DFT results

trivalent Si center back-bonded to two Si atoms and one O atom near the Si(001)/SiO2 interface (1.2 Å into the Si from interface 1, total charge 0, reaction: Si• + H2O → Si-OH + H) was studied in HSE06 (remark: one path at one site in one model; the released atom ends up bonded, not free; an end point may not be fully relaxed; more than one step, with one saddle converged; not checked against measurements), where its transition-state energy, E_TS, with the bare neutral dangling bond and H2O in the gas phase as the energy zero equals 0.47 eV.
Within r²SCAN, a Si dangling bond (backed by two Si and one O) near the interface of Al2O3 on Si(001) (0.6 Å into the Si from interface 1, the upper (001) face of Si against Al2O3, total charge 0, reaction: Si• + H2O → Si-OH + H) (remark: one path at one site in one model; the released atom ends up bonded, not free; an end point may not be fully relaxed; more than one step, with one saddle converged; not checked against measurements) is found to have a transition-state energy, E_TS, with the bare neutral dangling bond and H2O in the gas phase as the energy zero of 0.07 eV.
Within HSE06, trivalent Si center back-bonded to two Si atoms and one O atom near the Si(001)/HfSiO4 interface (0.6 Å into the Si from interface 2, the lower (001) face of Si against HfSiO4, total charge 0, reaction: Si• + H2O → Si-OH + H) (remark: one path at one site in one model; the bonds that change differ from those named; the released atom ends up bonded, not free; not checked against measurements) is found to have a transition-state energy, E_TS, with the bare neutral dangling bond and H2O in the gas phase as the energy zero of 0.44 eV.